DFT results

DFT-HSE06 gives dipotassium tritelluride (Cmc2_1) a calculated smallest valence-to-conduction band separation at the same k-point of 1.12 eV.

PBE force theorem gives Ti2Mn4Au3 (P4/nmm) (transition: Néel) a paramagnetic Curie temperature θp (force theorem) of -883 K, a magnon bandwidth from the magnetic force theorem of 250 meV and a speed of spin waves within the force-theorem approach of 48.9 km s⁻¹.

DFT-PBE predicts that CaSi(BO3)2 (Ibam) has a calculated smallest valence-to-conduction band separation at the same k-point of 4.90 eV.

r2SCAN+U fit to orders gives NaFe2F6 (P312) (transition: Curie) a Curie–Weiss temperature ΘCW from exchange parameters fitted to magnetic orderings of 29 K.

DFT-r2SCAN gives SrCaFeF6 (Imm2) a calculated energy band gap of 0.90 eV.

DFT-r2SCAN predicts that BaLa2Hg6 (P6/mmm) has a D_calc of 10.74 g cm⁻³, a cohesive energy Ec of 1.97 eV atom⁻¹ and an electronic density of states at the Fermi level N(EF) of 0.67 per eV per atom.

r2SCAN+rVV10 predicts that Cs3SbO4 (I-42m) has a D_calc of 4.75 g cm⁻³, an energy relative to the most stable decomposition products of 54 meV atom⁻¹ and a cohesive energy Ec of 3.78 eV atom⁻¹.

r2SCAN+rVV10 predicts that HgMnBr4 (R-3m) has a mean atomic volume of 28.0 Å³/atom.

DFT-HSE06 predicts that Ag3F8 (P-1) has a calculated smallest valence-to-conduction band separation at the same k-point of 2.43 eV and a D_calc of 4.39 g cm⁻³.

r2SCAN+rVV10 predicts that KOs2O6 (I4_122) has a net spin moment of 0.00 μB per atom.

DFT-r2SCAN gives Y2Co15Cu2 (C2/m) a net spin moment of 1.32 μB per atom.

DFT-r2SCAN gives RhPtAg2Cd4 (P4/mmm) a formation energy from the elements of -0.18 eV atom⁻¹.

HSEsol predicts that Cu2InGaSe4 (I-4) has a formation energy from the elements of -0.61 eV atom⁻¹.

DFT-r2SCAN gives Ti2Al (P-6m2) a D_calc of 4.07 g cm⁻³, an energy relative to the most stable decomposition products of 47 meV atom⁻¹, a cohesive energy Ec of 4.62 eV atom⁻¹ and an electronic density of states at the Fermi level N(EF) of 0.75 per eV per atom.

LAK gives SrMgZnP2 (P3m1) a D_calc of 3.58 g cm⁻³ and an energy relative to the most stable decomposition products of -2 meV atom⁻¹.

r2SCAN+rVV10 predicts that Ba3Sn3O8(OH)2 (Pm) has a bulk modulus of 123 GPa.

DFT-PBE gives ErMoB3 (P2_1/m) a formation energy from the elements of -0.58 eV atom⁻¹.

Experimentally, LiBaF3 (Pm-3m) has a band gap of 9.8 eV. DFT-r2SCAN gives inverse perovskite barium lithium fluoride a calculated energy band gap of 7.40 eV.

DFT-r2SCAN gives Ca2Rh3Ga (R-3m) a mean atomic volume of 17.7 Å³/atom.

r2SCAN+U gives VMoO3 (R3c) a mean atomic volume of 11.1 Å³/atom.

DFT-PBE gives La3Nd2Sb3 (P6_3/mcm) a mean atomic volume of 32.2 Å³/atom.

DFT-r2SCAN predicts that Hf2ReTc3 (R-3m) has a formation energy from the elements of -0.37 eV atom⁻¹.

Experiment gives Cs2CrO4 (Pnma) a formation enthalpy of -341.57 kcal/mol (298 K). DFT-r2SCAN predicts that Cs2CrO4 (C2/m) has a formation energy from the elements of -2.14 eV atom⁻¹.

PBEsol+DMFT at 600 K, paramagnetic gives Ba3MnN3 (P63/m) a DMFT mass enhancement of 2.4, an electronic specific heat coefficient γ per formula unit from dynamical mean-field theory of 27.5 mJ/(mol K²), a DMFT instantaneous local magnetic moment of 2.06 μB, a DMFT local moment m_loc on long timescales of 1.2 μB and a DMFT spectral gap in the paramagnetic state of 0.0 eV.